Simulation summary

monoclinic ZrO2 (P21/c), Li on Zr's site, charge -1, C1 symmetry; PBEsol at r2SCAN's lattice; interatomic distance d_Li–O from the defect Li, averaged over 2 adjacent O atoms: 1.998 Å; length of the defect's O-O bond: 1.467 Å